With HSE, we obtain for the Vac_{O}–Vac_{O} pair in hafnon (hafnium silicate) (in its lowest form at each charge) (remark: its two charges lie on unlike sites or axes; a charge isn't stable at this strain; not checked against measurements) a transition level above the valence band top at -2% biaxial strain in the (001) plane (+4/+2) of 3.297 eV.

Calculations on an ordered monolayer of the phosphonic acid C10H6F17O3P (R-PO(OH)2 → RPO3* + H2, R = 1H,1H,2H,2H-perfluorodecyl) on clean Cu(111) single-crystal surface (3.04 molecules per nm², 1 per cell) with rev-vdW-DF2 (remark: not checked against measurements) yield a reaction energy per molecule (from the uncoated surface and the gas, negative if favourable) of -1.22 eV, a reaction energy per area (from the uncoated surface and the gas, negative if favourable) of -3.7 eV/nm² and a work function of the uncoated surface of 5.06 eV.

Calculations on a free-standing 1.75 nm thick (11-20) film of tungsten carbide in No. 187 (12 atomic layers) with RPBE on rescaled r²SCAN geometries (remark: functionals differ widely on its moments; another spin state competes) yield a largest atomic magnetic moment of 0.00 μB.

With r²SCAN+rVV10, we obtain for the band of the O-H stretch of weakly hydrogen-bonded OH bonded to Si (2 modes per cell) at the reacting site after the step O-H* + O-MoCl4* → (O)2MoCl3* + HCl (earlier: MoCl5 binds at O-H and loses Cl as HCl) on amorphous SiO2 with 4.1 OH per nm² (1.5 nm² cell) (remark: such values missed their lab check in r2SCAN+rVV10; one small patch, and a learned potential made the glass; the product may have lower forms) a harmonic wavenumber of the band's lowest mode of 3697 cm-1 and a harmonic wavenumber of the band's highest mode of 3725 cm-1.

With r²SCAN-D4//ωB97X-D3(BJ) (ωB97X-V for some structures), we obtain for the reactant complex of the gas-phase oxidative addition Ru(PhEt) + H2O → RuH(PhEt)(OH) (triplet; PhEt: ethylbenzene) (remark: not checked against measurements) an enthalpy at 298 K relative to the separated reactants of -60.8 kJ/mol.

With r²SCAN+rVV10//rev-vdW-DF2, we obtain for the reaction 2 Ni(Me-amd)2(g) + SiH3Cl(g) → Ni2Si(s) + 3 HMe-amd(g) + CH3NCCH2(g) + HCN(g) + H2(g) + HCl(g) (HMe-amd: N,N'-dimethylacetamidine, Me-amd: N,N'-dimethylacetamidinate) (remark: this method missed its lab check, putting depositions too far uphill) an electronic reaction energy of 0.33 eV, a reaction free energy with each gas at 1 bar (200 °C) of -2.66 eV, a reaction free energy with each gas at 1 bar (300 °C) of -3.24 eV and a reaction free energy with each gas at 1 bar (400 °C) of -3.82 eV.

With r²SCAN, we obtain for wurtzite AlN with Lu on 33.3% of the cation sites ((0001) film at -2% biaxial strain, one quasi-random Al32Lu16N48 cell, uniform polarization reversal through the layered hexagonal structure) (remark: not checked against measurements) a switching barrier of 458.6 meV per formula unit, an energy of the reversed state relative to the start, with the dopants left in place of 2.8 meV per formula unit and a spontaneous polarization (half the charge switched along c) of 120.6 μC/cm².

Calculations on CF adsorbed on TiN(111), with a full layer of NH in the places of the next N (coverage 1.08 per nm², reacted: split into CHN (with NH from the surface, unbound) and F (on Ti), 1 C-F bond opened) with vdW-DF2 (remark: not checked against measurements; an idealized termination; other products may be lower) yield a reactive adsorption energy from the gas (negative if exothermic) of -4.39 eV.

With r²SCAN on r²SCAN+rVV10 geometries, we obtain for a surface O atom (bonded to Hf, and to Hf of the adsorbate; accepting an H bond from O; level with the adsorbate-free surface's top heavy atom) beside the adsorbed product of the step O-Hf(C5H5)(NMe2)2* + O3 → O-Hf(C5H5)(NMe2)(NMeCH2-OOOH)* (earlier: HfCp(NMe2)3 binds at O-H and loses NMe2 as HNMe2) on hydroxylated monoclinic HfO2(-111), with 2.3 terminal OH and 2.3 bridging OH per nm² (coverage 0.76 per nm²) (remark: the product may have lower forms) a Bader charge of O (ground state) of -1.25 e and a Bader charge of O (with the core hole, counting its charge) of -0.76 e.

With r²SCAN+rVV10 on rescaled PBEsol geometries, we obtain for the solute Au on the (111) surface of Ni in Fm-3m (unreconstructed, with the B step (close-packed, with a triangular microfacet), on the vicinal (332) surface with terraces 11.3 Å wide, one Au per 7.3 Å of step, with Au in place of a top-layer Ni atom in the terrace's middle) a magnetic moment of Au of 0.0 μB.

With harmonic transition-state theory on rev-vdW-DF2, we obtain for the reaction Ru(EtCp)(dmpd)* → Ru(cyclo[C(CHCH3)CHCHCHCH])(dmpd)* + H* on Ru(0001) precovered with 1.3 dmpd per nm² (1.59 nm² cell, dmpd: 2,4-dimethylpentadienyl) (remark: this method missed its lab check on clean surfaces' barriers; any barrier to entering the layer is left out; may be too fast, as any rise to the separated fragments isn't counted) a log10 of the reaction probability per collision from the gas (300 °C, if the layer doesn't block it) of 0.0.

With B2GP-PLYP-D3(BJ)//ωB97X-D3(BJ), we obtain for gaseous ReS (name: rhenium monosulfide) (remark: a ground state's spin is unsure) an electronic energy of the quartet relative to the sextet of 0.27 eV.